DFT results

| compound | space group | case | theory | remark | result |
|---|---|---|---|---|---|
| NbMoN2 | P63/mmc | neutral interstitial hydrogen atom, relative to the pure elements, supercell of 32 atoms | MACE-MPA-0 (machine-learned potential) | - | defect formation energy 1.32 eV |
| MnSeO4 | Cmcm | neutral manganese antisite on the selenium site, supercell size: 36 atoms | B3LYP | not the ground state | calculated widest gap near the Fermi level 1.409 eV; calculated gap between filled and empty levels 0.715 eV; net spin moment of the cell 31 μB; largest spin moment on one atom 3.989 μB |
| ZrTiSnSe6 | Cm | isolated sheet, 1L | DFT (LDA) | - | electron affinity 5.61 eV |
| Ga4AlAs3Sb2 | Cm | - | DFT-PBE | - | mean distance from As to its 4 nearest neighbours 2.513 Å |
| Cs2HfTiBr6 | P-3m1 | - | DFT-PBEsol | - | energy of formation -1.52 eV/atom |
| In2AlAs2Sb | P3m1 | - | DFT-PBEsol | - | lattice constant a 4.307 Å; lattice constant c 10.63 Å |
| SnPtS4 | P2/m | isolated sheet, 1L | PBE+D3(BJ) | - | electron affinity 4.88 eV |
| Sc3In2N5 | C2/m | (100) surface, 13.8 Å film | DFT (LDA) | doubtful: it includes the strain energy of another functional's geometry | surface energy 2.58 J/m2 |
| Li2ScBiS4 | C2/m | (010) surface, 3.8 Å film | SCAN | - | calculated band gap 3.10 eV |
| (100) LaSbTe surface | P4/nmm | 6.5 Å thin film | DFT-PBE | - | work function 4.21 eV |
| (001) face-centered cubic Au surface | - | 6.2 Å thin film | DFT-PBEsol | - | density of states within about 0.2 eV of the Fermi level 0.312 states/eV per atom |
| (11-20) MgLu surface | P-6m2 | 9.8 Å thin film | DFT-PBEsol | - | density of states within about 0.2 eV of the Fermi level 1.382 states/eV per atom |